First-principles data

| compound | symmetry | functional | energy of formation from the elements within the RPA [eV/atom] | RPA atomization energy per atom [eV/atom] |
|---|---|---|---|---|
| WNiPt | C2/c | the RPA on formation and cohesion (on r2SCAN's orbitals) | -0.17 | 6.26 |